Q: What does rev-vdW-DF2 give for bond cleavage in adsorbed CH2CH yielding C2H2* + H* on the Mo/Si termination of tetragonal MoSi2(110)?
A: The r(C···H) of the scissile bond in the transition structure is 1.57 angstrom, the magnitude of the TS imaginary frequency with the slab atoms held fixed is 724 1/cm, the q_Bader(ads) at the TS is -1.66 e and the zero-point energy contribution to the forward activation barrier is -0.13 eV.